DFT results

DFT (r2SCAN) gives Zn on the Al site at the Σ5 (310)[001] symmetric tilt grain boundary of L1_2 Al$_3$Sc (1.89 solutes per nm² of boundary) a shortest Zn-Al distance of 2.61 Å, a shortest Zn-Sc distance of 3.00 Å and an expansion normal to the boundary, relative to the clean one of -0.04 Å.